First-principles data

We ran DFT-PBEsol on sodium replacing calcium (site 3 of 3) in breyite (calcium metasilicate) (on 1 of 6 sublattice sites) and found that its net spin moment of the cell is 1 μB and its largest spin moment on one atom is 0.210 μB.